First-principles data

bismuth gold selenide Bi₂AuSe₂ in P2₁/m by r2SCAN+rVV10 → plasma frequency 2.23 eV, rms Fermi velocity 5.16 ×10⁵ m/s, resistivity times mean free path 55.4 ×10⁻¹⁶ Ω m², lowest plasma frequency 1.29 eV, highest plasma frequency 3.36 eV, resistivity times mean free path along best axis 25.1 ×10⁻¹⁶ Ω m²
Sc₈As₃NS₃ in R-3m by r2SCAN → plasma frequency 2.70 eV, rms Fermi velocity 2.94 ×10⁵ m/s, resistivity times mean free path 21.8 ×10⁻¹⁶ Ω m², lowest plasma frequency 2.58 eV, highest plasma frequency 2.76 eV, resistivity times mean free path along best axis 21.1 ×10⁻¹⁶ Ω m²
Y-Co-Al compound YCo₂Al₅ in Immm by r2SCAN → plasma frequency 4.23 eV, rms Fermi velocity 4.50 ×10⁵ m/s, resistivity times mean free path 13.2 ×10⁻¹⁶ Ω m², lowest plasma frequency 3.53 eV, highest plasma frequency 4.76 eV, resistivity times mean free path along best axis 10.5 ×10⁻¹⁶ Ω m²
barium gold tin phosphide Ba₂Au₂SnP in P-6m2 by r2SCAN → plasma frequency 3.16 eV, rms Fermi velocity 4.61 ×10⁵ m/s, resistivity times mean free path 32.5 ×10⁻¹⁶ Ω m², lowest plasma frequency 0.47 eV, highest plasma frequency 3.85 eV, resistivity times mean free path along best axis 22.3 ×10⁻¹⁶ Ω m²
cesium thallium oxide Cs₉Tl₄O₃ in I23 by r2SCAN → plasma frequency 0.49 eV, rms Fermi velocity 0.93 ×10⁵ m/s, resistivity times mean free path 202 ×10⁻¹⁶ Ω m², spin polarisation of current 100 %
LaIrGe2 in Cmcm by r2SCAN → plasma frequency 4.55 eV, rms Fermi velocity 6.14 ×10⁵ m/s, resistivity times mean free path 15.3 ×10⁻¹⁶ Ω m², lowest plasma frequency 2.35 eV, highest plasma frequency 5.60 eV, resistivity times mean free path along best axis 10.2 ×10⁻¹⁶ Ω m²
rubidium gallium arsenide Rb₅GaAs₂ in R-3m by r2SCAN+rVV10 → plasma frequency 2.20 eV, rms Fermi velocity 5.54 ×10⁵ m/s, resistivity times mean free path 59.1 ×10⁻¹⁶ Ω m², lowest plasma frequency 2.17 eV, highest plasma frequency 2.25 eV, resistivity times mean free path along best axis 57.3 ×10⁻¹⁶ Ω m²
Sc5GeBi4 in I4/m by r2SCAN+rVV10 → plasma frequency 3.17 eV, rms Fermi velocity 6.70 ×10⁵ m/s, resistivity times mean free path 34.3 ×10⁻¹⁶ Ω m², lowest plasma frequency 3.16 eV, highest plasma frequency 3.18 eV, resistivity times mean free path along best axis 34.2 ×10⁻¹⁶ Ω m²
calcium magnesium nickel germanide CaMgNiGe₂ in I-4m2 by r2SCAN → plasma frequency 4.08 eV, rms Fermi velocity 5.69 ×10⁵ m/s, resistivity times mean free path 17.5 ×10⁻¹⁶ Ω m², lowest plasma frequency 3.75 eV, highest plasma frequency 4.24 eV, resistivity times mean free path along best axis 16.5 ×10⁻¹⁶ Ω m²
Y-Cr-Ir compound Y₂CrIr₃ in R-3m by r2SCAN → plasma frequency 2.44 eV, rms Fermi velocity 2.55 ×10⁵ m/s, resistivity times mean free path 23.5 ×10⁻¹⁶ Ω m², lowest plasma frequency 2.36 eV, highest plasma frequency 2.58 eV, resistivity times mean free path along best axis 21.8 ×10⁻¹⁶ Ω m²
lutetium manganese silicide LuMn₂Si₂ in I4/mmm by r2SCAN → plasma frequency 3.45 eV, rms Fermi velocity 4.35 ×10⁵ m/s, resistivity times mean free path 18.3 ×10⁻¹⁶ Ω m², lowest plasma frequency 3.32 eV, highest plasma frequency 3.71 eV, resistivity times mean free path along best axis 16.8 ×10⁻¹⁶ Ω m²
TiVCAs in P-6m2 by r2SCAN → plasma frequency 2.49 eV, rms Fermi velocity 3.08 ×10⁵ m/s, resistivity times mean free path 26.3 ×10⁻¹⁶ Ω m², lowest plasma frequency 2.40 eV, highest plasma frequency 2.66 eV, resistivity times mean free path along best axis 23.1 ×10⁻¹⁶ Ω m²
Zr-Co compound Zr₁₃Co₂ in P-1 by r2SCAN → plasma frequency 1.89 eV, rms Fermi velocity 1.74 ×10⁵ m/s, resistivity times mean free path 26.0 ×10⁻¹⁶ Ω m², lowest plasma frequency 1.78 eV, highest plasma frequency 2.00 eV, resistivity times mean free path along best axis 23.4 ×10⁻¹⁶ Ω m²
lithium thulium germanide Li₂Tm₃Ge₃ in Cmcm by r2SCAN → plasma frequency 1.72 eV, rms Fermi velocity 3.19 ×10⁵ m/s, resistivity times mean free path 56.1 ×10⁻¹⁶ Ω m², lowest plasma frequency 1.20 eV, highest plasma frequency 2.04 eV, resistivity times mean free path along best axis 40.6 ×10⁻¹⁶ Ω m²
V-Re compound V₄Re in R-3m by r2SCAN → plasma frequency 5.52 eV, rms Fermi velocity 3.75 ×10⁵ m/s, resistivity times mean free path 6.85 ×10⁻¹⁶ Ω m², lowest plasma frequency 5.06 eV, highest plasma frequency 5.73 eV, resistivity times mean free path along best axis 6.31 ×10⁻¹⁶ Ω m²
Y-Mg-Cu compound YMg₃Cu in Cmmm by r2SCAN → plasma frequency 3.76 eV, rms Fermi velocity 4.75 ×10⁵ m/s, resistivity times mean free path 18.2 ×10⁻¹⁶ Ω m², lowest plasma frequency 2.79 eV, highest plasma frequency 4.97 eV, resistivity times mean free path along best axis 11.6 ×10⁻¹⁶ Ω m²
Ni₄Ge₃As₉ in Cm by r2SCAN → plasma frequency 2.22 eV, rms Fermi velocity 3.63 ×10⁵ m/s, resistivity times mean free path 38.0 ×10⁻¹⁶ Ω m², lowest plasma frequency 1.52 eV, highest plasma frequency 2.73 eV, resistivity times mean free path along best axis 26.0 ×10⁻¹⁶ Ω m²
calcium cobalt silicide CaCoSi₂ in P2₁/m by r2SCAN → plasma frequency 3.15 eV, rms Fermi velocity 4.46 ×10⁵ m/s, resistivity times mean free path 23.7 ×10⁻¹⁶ Ω m², lowest plasma frequency 2.28 eV, highest plasma frequency 3.84 eV, resistivity times mean free path along best axis 17.2 ×10⁻¹⁶ Ω m²
Sc-Ga compound Sc₅Ga₃ in P6₃/mcm by r2SCAN → plasma frequency 1.82 eV, rms Fermi velocity 1.55 ×10⁵ m/s, resistivity times mean free path 26.1 ×10⁻¹⁶ Ω m², lowest plasma frequency 1.75 eV, highest plasma frequency 1.85 eV, resistivity times mean free path along best axis 24.4 ×10⁻¹⁶ Ω m²
Zr-Al compound Zr₃Al₅ in Pmmm by r2SCAN → plasma frequency 3.92 eV, rms Fermi velocity 4.97 ×10⁵ m/s, resistivity times mean free path 17.2 ×10⁻¹⁶ Ω m², lowest plasma frequency 3.54 eV, highest plasma frequency 4.21 eV, resistivity times mean free path along best axis 15.9 ×10⁻¹⁶ Ω m²
yttrium gallium arsenide Y₂GaAs in Cmcm by r2SCAN → plasma frequency 2.70 eV, rms Fermi velocity 4.23 ×10⁵ m/s, resistivity times mean free path 31.3 ×10⁻¹⁶ Ω m², lowest plasma frequency 1.20 eV, highest plasma frequency 3.27 eV, resistivity times mean free path along best axis 22.3 ×10⁻¹⁶ Ω m²
La-Cu-Al compound LaCuAl₅ in P4/mmm by r2SCAN → plasma frequency 5.23 eV, rms Fermi velocity 7.83 ×10⁵ m/s, resistivity times mean free path 15.6 ×10⁻¹⁶ Ω m², lowest plasma frequency 4.31 eV, highest plasma frequency 5.63 eV, resistivity times mean free path along best axis 14.0 ×10⁻¹⁶ Ω m²
La-Co-In compound La₁₂Co₅In in Immm by r2SCAN → plasma frequency 1.75 eV, rms Fermi velocity 2.29 ×10⁵ m/s, resistivity times mean free path 39.7 ×10⁻¹⁶ Ω m², lowest plasma frequency 1.61 eV, highest plasma frequency 1.95 eV, resistivity times mean free path along best axis 32.1 ×10⁻¹⁶ Ω m²
LaFe2Co2B in Cmm2 by r2SCAN → plasma frequency 1.48 eV, rms Fermi velocity 1.49 ×10⁵ m/s, resistivity times mean free path 40.9 ×10⁻¹⁶ Ω m², lowest plasma frequency 1.03 eV, highest plasma frequency 1.75 eV, resistivity times mean free path along best axis 31.9 ×10⁻¹⁶ Ω m²